orthorhombic InRu2Sm3 (100) surface [No. 63] by r2SCAN+rVV10 → E_surf 1.3 J m-2
triclinic In8Sc5Rb5O21 [No. 1] by r2SCANh → cell volume per atom 15 Å^3/atom
tetragonal SnPbRb4Ge2 [No. 82] by r2SCAN+rVV10 → calculated smallest valence-to-conduction band separation at the same k-point 1.19 eV
tetragonal Zr32BC24N7 [No. 123] by r²SCAN → decomposition energy (negative if stable) 14 meV per atom
monoclinic UTl3KO5 [No. 8], nitrogen replacing oxygen by r2SCAN, against HSE06's band edges → donor ionization energy ΔE_D from the conduction band edge 2.30 eV, acceptor transition level of the dopant relative to the valence-band maximum 0.75 eV, ionisation energy of the defect's deepest level with respect to the closer band edge 0.75 eV
monoclinic ordered HgIn0.5GaAl0.5S4 (10-1) surface [No. 5] by r2SCAN+rVV10 → semilocal ionization energy 7.06 eV, χ (semilocal DFT) 4.94 eV
orthorhombic AlO2H [No. 62] by HSE06 → calculated smallest valence-to-conduction band separation at the same k-point 7.36 eV
cubic HgOs4Sb12 [No. 204] by r²SCAN → cell volume per atom 24 Å^3/atom
rhombohedral Sn2SbTe [No. 166] by r2SCAN+rVV10 → formation enthalpy -0.1 eV per atom
monoclinic ordered Mg4.5Hg0.5Al2Se8 [No. 5] by the study of doping limits (r2SCAN, against HSE06's band edges) → E_C − E_F at the n-type doping limit 0.91 eV, p-type pinning level E_pin − E_VBM 0.65 eV, minimum of the electron and hole doping limits 0.65 eV
rhombohedral In10MgSe8S8 [No. 166] by r2SCAN+rVV10 → net magnetic moment μ 0.0 μB/atom
Tl2ReO5 [P3] by r²SCAN → cell volume per atom 19 Å^3/atom